Calculated properties

crystal & functional & shortest bond from adsorbate Ru to surface Ru [Å] & shortest bond from adsorbate C to surface Ru [Å] & Ru-C bond length within the adsorbate [Å] & C-H bond length within the adsorbate [Å] \\
\hline
Ru(CH2) on the (0001) surface of ruthenium & rev-vdW-DF2 & 2.37 & 2.08 & 2.01 & 1.10 \\